Calculated properties

formula & space group & system & method & formation energy per atom [eV per atom] \\
\hline
Pt2NiPdSi4 & Pm & 1 + 1 superlattice & MACE-MPA-0 (machine-learned potential) & -0.59 \\
V₂GaP & P6₃/mmc & - & PET-MAD-S 1.6 (machine-learned potential) & -0.44 \\